A Hf atom (in C13H17HfO; bonded to O and 10 C, and to O of the surface) of the adsorbed product of the step O-H* + Hf(MeCp)2Me(OMe) → O-Hf(MeCp)2(OMe)* + CH4 on hydroxylated m-HfO<sub>2</sub>(-111) slab with 2.3 singly coordinated and 2.3 bridge-bonded OH groups per nm² of surface (surface concentration Γ = 0.76 nm⁻²) was studied in HSE06 ΔSCF on r2SCAN+rVV10 geometries (remark: its lab check passed, but had no case like this; its calibration, in a metal, may not carry over; the product may have lower forms; less sure for a transition metal in a compound), where its binding energy E<sub>b</sub> of the hafnium 4f7/2 level with respect to the vacuum level of the surface without adsorbates (calibrated to one measured line) equals 21.33 eV.